DFT results

Q: What does PBEsol give for the band of the Mo-O stretch of O bonded to Mo (one mode per cell) at the reacting site after the step O-H* + O-MoOCl3* → (O)2MoOCl2* + HCl (earlier: MoOCl4 binds at O-H and loses Cl as HCl) on a-SiO2 surface at a coverage of 4.1 OH/nm² (in-plane cell area of 1.5 nm²) (remark: one small patch, and a learned potential made the glass; another conformer than in r2SCAN+rVV10; the product may have lower forms)?
A: The avg. bond length (stretching bonds) is 1.663 Å.